Computed values

the study of adsorption in HSE06 (starting from r²SCAN's structures) run on AlGaSb2 (P-4m2, #115), (112) slab, slab: large finished: E_ads of CO (HSE06) = -0.53 eV
HSE run on chalcopyrite copper aluminum telluride finished: valence band complexity factor Nv*K* from HSE06 = 1.1, HSE06 hole effective mass along the lightest direction = 0.43 m0, largest eigenvalue of the HSE06 hole effective mass tensor = 0.53 m0, HSE06 minimum direct VB1–VB2 splitting near the VBM = 0.01 eV, assured HSE06 complexity factor for holes = 1.1, assured hole density-of-states effective mass (HSE06) = 0.53 m0
r²SCAN run on ZnNi16Mn15 (Fm-3m, #225), (110) slab finished: surface energy σ = 2.03 J/m²
HSE run on scheelite-type lanthanum orthoarsenate finished: computed smallest direct band-gap energy Eg,dir = 6.32 eV, computed electronic band gap Eg with SOC included = 6.31 eV
r²SCANh run on BeZn7Ca8O16 (Cm, #8) finished: average volume per atom = 11.6 A^3/atom
r²SCAN run on Sn3Sr2O8 (C2/m, #12) finished: magnetic moment per atom = 0.00 Bohr magnetons per atom
HSE run on HgCu2SiTeS3 (Cm, #8) finished: computed smallest direct band-gap energy Eg,dir = 1.34 eV, ρ = 5.58 g cm⁻³, energy relative to competing phases = 82 meV/atom
r²SCAN run on LuIn2 (Cmmm), (131) surface finished: r2SCAN-calculated energy of nondissociative adsorption of H2O = -0.92 eV
r²SCAN+rVV10 run on Y2Ba9Si6O24 (R-3, #148) finished: bulk modulus = 85 GPa
r²SCAN+D4 run on AgSb2Te4 (R-3m) finished: average volume per atom = 30.1 A^3/atom
r²SCAN run on Ga2CdSiN4 (I-42m, #121) finished: average volume per atom = 11.6 A^3/atom
r²SCAN+rVV10 run on Al2K7Sb5 (P2_1/m, #11) finished: magnetic moment per atom = 0.00 Bohr magnetons per atom
GGA-PBEsol run on FeSi-type cobalt monosilicide, (110) slab, no spin finished: surface energy σ = 2.36 J/m²
r²SCAN run on AgBaTe2 (P4/nmm, #129) finished: ρ = 6.49 g cm⁻³, energy relative to competing phases = 44 meV/atom, cohesive energy = 3.44 eV/atom, D(EF) = 0.12 per eV per atom
r²SCAN run on Pd5BaAs3 (Cmcm, #63) finished: bulk modulus = 109 GPa
r²SCAN run on BiW7Ta24 (Fmmm, #69) finished: bulk modulus = 216 GPa